First-principles data

Li$_{Cu}$ (site 1 of 3) in orthorhombic Pt$_{3}$Cu$_{5}$ in #65 (1 in 20) was studied in r2SCAN+SOC, where its density of states within about 0.4 eV of the Fermi level equals 0.638 states/eV per atom.

Within HSE, hexagonal Cu$_{12}$InGaSn$_{2}$ in #187 is found to have a density of states within about 0.4 eV of the Fermi level of 0.214 states/eV per atom.